First-principles data

With r2SCAN+rVV10 shifted to the HSE06 gap, we obtain for BiSAt (P2_1/m) a zero-frequency electronic refractive index of 3.02, a high-frequency dielectric constant ε∞ of 9.09, a RI at 589 nm of 3.71, a Δn(λ → ∞) of 0.281, a Δn at 589 nm of 0.757 and an energy at which direct absorption first reaches 1 per micrometre of 2.10 eV.
Calculations on C9H27Si3Sn (R32) with r2SCAN+rVV10 shifted to the HSE06 gap yield a zero-frequency electronic refractive index of 1.66, a high-frequency dielectric constant ε∞ of 2.75, a RI at 589 nm of 1.70, a Δn(λ → ∞) of 0.026, a Δn at 589 nm of 0.036 and a νd of 23.
With r2SCAN+rVV10 shifted to the HSE06 gap, we obtain for Cd(BrO3)2·2H2O (P2_12_12_1) a zero-frequency electronic refractive index of 1.80, a high-frequency dielectric constant ε∞ of 3.25, a RI at 589 nm of 1.83, a Δn(λ → ∞) of 0.103, a Δn at 589 nm of 0.110 and a νd of 38.
Calculations on MgNi2Cl6 (C2/m) with r2SCAN+U+rVV10 shifted to the HSE06 gap yield a zero-frequency electronic refractive index of 1.84, a high-frequency dielectric constant ε∞ of 3.40, a RI at 589 nm of 1.88, a Δn(λ → ∞) of 0.058, a Δn at 589 nm of 0.065 and a νd of 34.
Calculations on C20H18S2 (Cmc2_1) with r2SCAN+rVV10 shifted to the HSE06 gap yield a zero-frequency electronic refractive index of 1.84, a high-frequency dielectric constant ε∞ of 3.40, a RI at 589 nm of 1.90, a Δn(λ → ∞) of 0.270, a Δn at 589 nm of 0.316 and a νd of 20.
Calculations on LiSr2CuN2 (P4_2/mnm) with r2SCAN shifted to the HSE06 gap yield a zero-frequency electronic refractive index of 2.48, a high-frequency dielectric constant ε∞ of 6.15, a RI at 589 nm of 2.81, a Δn(λ → ∞) of 0.060, a Δn at 589 nm of 0.038 and an energy at which direct absorption first reaches 1 per micrometre of 1.61 eV.
Calculations on BeSeO3 (Pbca) with r2SCAN shifted to the HSE06 gap yield a zero-frequency electronic refractive index of 1.79, a high-frequency dielectric constant ε∞ of 3.19, a RI at 589 nm of 1.81, a Δn(λ → ∞) of 0.139, a Δn at 589 nm of 0.148 and a νd of 46.
Calculations on Ra2InRuO6 (Fm-3m) with r2SCAN shifted to the HSE06 gap yield a zero-frequency electronic refractive index of 2.35, a high-frequency dielectric constant ε∞ of 5.51, a RI at 589 nm of 2.51, an energy at which direct absorption first reaches 1 per micrometre of 2.74 eV, a calculated absorption onset relative to the band gap of 0.25 eV and an energy at which direct absorption first reaches 10 per micrometre of 2.92 eV.
Calculations on V3O5F (P-1) with r2SCAN+U shifted to the HSE06 gap yield a zero-frequency electronic refractive index of 2.96, a high-frequency dielectric constant ε∞ of 8.76, a RI at 589 nm of 2.48, a Δn(λ → ∞) of 0.825, a Δn at 589 nm of 0.624 and an energy at which direct absorption first reaches 1 per micrometre of 1.15 eV.
Calculations on AgRuCl6 (R-3) with r2SCAN shifted to the HSE06 gap yield a zero-frequency electronic refractive index of 3.21, a high-frequency dielectric constant ε∞ of 10.3, a RI at 589 nm of 2.07, a Δn(λ → ∞) of 0.268, a Δn at 589 nm of 0.499 and an energy at which direct absorption first reaches 1 per micrometre of 1.06 eV.
With r2SCAN+rVV10 shifted to the HSE06 gap, we obtain for Ba3LuYS6 (R-3c) a zero-frequency electronic refractive index of 2.29, a high-frequency dielectric constant ε∞ of 5.23, a RI at 589 nm of 2.41, a Δn(λ → ∞) of 0.100, a Δn at 589 nm of 0.151 and a νd of 13.
Calculations on Cu3TaTe2S2 (Cmm2) with r2SCAN shifted to the HSE06 gap yield a zero-frequency electronic refractive index of 2.75, a high-frequency dielectric constant ε∞ of 7.58, a RI at 589 nm of 3.09, a Δn(λ → ∞) of 0.188, a Δn at 589 nm of 0.298 and an energy at which direct absorption first reaches 1 per micrometre of 2.61 eV.
With r2SCAN shifted to the HSE06 gap, we obtain for Ag2Cd3P10 (R3m) a zero-frequency electronic refractive index of 3.25, a high-frequency dielectric constant ε∞ of 10.6, a RI at 589 nm of 3.92, a Δn(λ → ∞) of 0.032, a Δn at 589 nm of 0.081 and an energy at which direct absorption first reaches 1 per micrometre of 1.71 eV.
Calculations on NdMoO4Cl (Pbam) with r2SCAN shifted to the HSE06 gap yield a zero-frequency electronic refractive index of 1.92, a high-frequency dielectric constant ε∞ of 3.71, a RI at 589 nm of 1.97, a Δn(λ → ∞) of 0.119, a Δn at 589 nm of 0.131 and a νd of 29.
With r2SCAN+rVV10 shifted to the HSE06 gap, we obtain for C4H5N3O5 (Cmc21) a zero-frequency electronic refractive index of 1.73, a high-frequency dielectric constant ε∞ of 2.99, a RI at 589 nm of 1.77, a Δn(λ → ∞) of 0.527, a Δn at 589 nm of 0.596 and a νd of 22.
With r2SCAN+U shifted to the HSE06 gap, we obtain for Y2CoF8 (C2/m) a zero-frequency electronic refractive index of 1.52, a high-frequency dielectric constant ε∞ of 2.32, a RI at 589 nm of 1.53, a Δn(λ → ∞) of 0.047, a Δn at 589 nm of 0.049 and a νd of 86.
Calculations on CsPuH2Br8 (P-1) with r2SCAN+rVV10 shifted to the HSE06 gap yield a zero-frequency electronic refractive index of 2.07, a high-frequency dielectric constant ε∞ of 4.28, a RI at 589 nm of 2.03, a Δn(λ → ∞) of 0.102, a Δn at 589 nm of 0.108 and an energy at which direct absorption first reaches 1 per micrometre of 1.67 eV.
Calculations on RbAgTe (Pmma) with r2SCAN+rVV10 shifted to the HSE06 gap yield a zero-frequency electronic refractive index of 2.34, a high-frequency dielectric constant ε∞ of 5.49, a RI at 589 nm of 2.62, a Δn(λ → ∞) of 0.492, a Δn at 589 nm of 0.771 and an energy at which direct absorption first reaches 1 per micrometre of 2.58 eV.
With r2SCAN shifted to the HSE06 gap, we obtain for KPrP4O12 (P2_1) a zero-frequency electronic refractive index of 1.59, a high-frequency dielectric constant ε∞ of 2.53, a RI at 589 nm of 1.60, a Δn(λ → ∞) of 0.009, a Δn at 589 nm of 0.009 and a νd of 77.
With r2SCAN+rVV10 shifted to the HSE06 gap, we obtain for Rb4PtO2 (R-3m) a zero-frequency electronic refractive index of 2.05, a high-frequency dielectric constant ε∞ of 4.21, a RI at 589 nm of 2.23, a Δn(λ → ∞) of 0.068, a Δn at 589 nm of 0.106 and an energy at which direct absorption first reaches 1 per micrometre of 2.39 eV.
Calculations on Ba2RuO3 (Immm) with r2SCAN shifted to the HSE06 gap yield a zero-frequency electronic refractive index of 2.77, a high-frequency dielectric constant ε∞ of 7.68, a RI at 589 nm of 2.69, a Δn(λ → ∞) of 0.757, a Δn at 589 nm of 0.383 and an energy at which direct absorption first reaches 1 per micrometre of 1.28 eV.
Calculations on Tl2CdSnTe4 (I-42m) with r2SCAN+rVV10 shifted to the HSE06 gap yield a zero-frequency electronic refractive index of 3.42, a high-frequency dielectric constant ε∞ of 11.7, a RI at 589 nm of 4.32, a Δn(λ → ∞) of 0.162, a Δn at 589 nm of 1.011 and an energy at which direct absorption first reaches 1 per micrometre of 1.40 eV.
Calculations on formic acid (CH2O2) (Pna2_1) with r2SCAN+rVV10 shifted to the HSE06 gap yield a zero-frequency electronic refractive index of 1.53, a high-frequency dielectric constant ε∞ of 2.34, a RI at 589 nm of 1.54, a Δn(λ → ∞) of 0.206, a Δn at 589 nm of 0.216 and a νd of 65.
Calculations on RbLiCdCl4 (P2_1/m) with r2SCAN+rVV10 shifted to the HSE06 gap yield a zero-frequency electronic refractive index of 1.72, a high-frequency dielectric constant ε∞ of 2.94, a RI at 589 nm of 1.74, a Δn(λ → ∞) of 0.040, a Δn at 589 nm of 0.042 and a νd of 40.
Calculations on CaAsO2Br (P2_1/m) with r2SCAN shifted to the HSE06 gap yield a zero-frequency electronic refractive index of 1.93, a high-frequency dielectric constant ε∞ of 3.74, a RI at 589 nm of 1.98, a Δn(λ → ∞) of 0.132, a Δn at 589 nm of 0.149 and a νd of 30.
With r2SCAN shifted to the HSE06 gap, we obtain for Ba2NbF8 (Cm) a zero-frequency electronic refractive index of 1.58, a high-frequency dielectric constant ε∞ of 2.51, a RI at 589 nm of 1.60, a Δn(λ → ∞) of 0.012, a Δn at 589 nm of 0.016 and an energy at which direct absorption first reaches 1 per micrometre of 3.76 eV.
Calculations on KMgIrCl6 (P-31c) with r2SCAN+rVV10 shifted to the HSE06 gap yield a zero-frequency electronic refractive index of 1.79, a high-frequency dielectric constant ε∞ of 3.19, a RI at 589 nm of 1.82, a Δn(λ → ∞) of 0.029, a Δn at 589 nm of 0.035 and a νd of 30.
Calculations on FrCuFeF6 (P1) with r2SCAN+U shifted to the HSE06 gap yield a zero-frequency electronic refractive index of 1.55, a high-frequency dielectric constant ε∞ of 2.40, a RI at 589 nm of 1.56, a Δn(λ → ∞) of 0.050, a Δn at 589 nm of 0.057 and a νd of 45.
Calculations on CsKIn2Cl4 (P2/m) with r2SCAN+rVV10 shifted to the HSE06 gap yield a zero-frequency electronic refractive index of 1.86, a high-frequency dielectric constant ε∞ of 3.45, a RI at 589 nm of 1.92, a Δn(λ → ∞) of 0.005, a Δn at 589 nm of 0.004 and a νd of 18.
Calculations on Fe3Sb4O6F6 (R3m) with r2SCAN+U shifted to the HSE06 gap yield a zero-frequency electronic refractive index of 1.88, a high-frequency dielectric constant ε∞ of 3.55, a RI at 589 nm of 1.94, a Δn(λ → ∞) of 0.002, a Δn at 589 nm of 0.001 and an energy at which direct absorption first reaches 1 per micrometre of 3.43 eV.
Calculations on Rb3Rh2H9 (P6_3/mmc) with r2SCAN shifted to the HSE06 gap yield a zero-frequency electronic refractive index of 1.78, a high-frequency dielectric constant ε∞ of 3.18, a RI at 589 nm of 1.83, a Δn(λ → ∞) of 0.186, a Δn at 589 nm of 0.218 and a νd of 22.
Calculations on Hg2O(NO3) (P21/c) with r2SCAN+rVV10 shifted to the HSE06 gap yield a zero-frequency electronic refractive index of 2.12, a high-frequency dielectric constant ε∞ of 4.51, a RI at 589 nm of 2.25, a Δn(λ → ∞) of 0.346, a Δn at 589 nm of 0.437 and an energy at which direct absorption first reaches 1 per micrometre of 2.98 eV.